Q: What does PET-OMAD-S (machine-learned potential) give for triclinic ordered CdGe0.5Si0.5As0.5P1.5 [P1, triclinic]?
A: The bulk modulus is 73 GPa.

Task: estimate the GGA-PBEsol result for monoclinic ordered Ba0.5Sr0.5SnTe2 [P2/m, monoclinic].
Answer: bulk modulus 39 GPa

Q: What does HSE give for monoclinic Cl4 Cs1 Rb2 Tl1 [P2/m, monoclinic]?
A: The bulk modulus is 15 GPa.

Task: estimate the GGA-PBEsol result for tetragonal ordered Zr0.25Ti0.75Cu [P4mm, tetragonal].
Answer: bulk modulus 140 GPa

Task: estimate the GGA-PBEsol result for MgBeSi2As4 [I-4].
Answer: bulk modulus 71 GPa

Q: What does WC give for cubic Cu2 Zn1 Zr1 [Fm-3m, cubic]?
A: The bulk modulus is 152 GPa.

Task: estimate the PET-OMat-S (machine-learned potential) result for tetragonal ordered BaW0.5Mo0.5O4 [I-4, tetragonal].
Answer: bulk modulus 54 GPa

Task: estimate the PET-OMAD-S+D3(BJ) (machine-learned potential) result for monoclinic Al1 P1 S3 [C2/m, monoclinic].
Answer: bulk modulus 30 GPa

Task: estimate the PET-MAD-S 1.6 (machine-learned potential) result for tetragonal Cd4 S5 Sn1 [I4/mmm, tetragonal].
Answer: bulk modulus 71 GPa

Task: estimate the SevenNet-l3i5+D3(BJ) (machine-learned potential) result for LuScCF2 [C2/m].
Answer: bulk modulus 72 GPa

Task: estimate the PET-OMAD-S (machine-learned potential) result for Ti2TaSi6 [C222].
Answer: bulk modulus 151 GPa

Q: What does PET-OMat-S (machine-learned potential) give for cubic Al1 Mg1 Rh1 Zr1 [F-43m, cubic]?
A: The bulk modulus is 122 GPa.

Q: What does r²SCAN give for tetragonal Ni1 Rh1 Si4 [P4/mmm, tetragonal]?
A: The bulk modulus is 172 GPa.

Q: What does rVV10 give for SnZr2Se3Te3 [Cm]?
A: The bulk modulus is 29 GPa.

Q: What does PET-OMAD-S (machine-learned potential) give for orthorhombic Rh5 Sn1 [Cmmm, orthorhombic]?
A: The bulk modulus is 234 GPa.

Q: What does GGA-PBEsol give for orthorhombic C1 N1 Ta1 W1 [Pmm2, orthorhombic]?
A: The bulk modulus is 383 GPa.